Simulation summary

[LDA] indium phosphide InP, (110) face, 10.5 Å slab (remark: doubtful: it includes the strain energy of another functional's geometry): surface energy σ = 0.77 J/m2; vs experimental value: surface energy 0.86 J/m² ((110) face, fracture surface energy)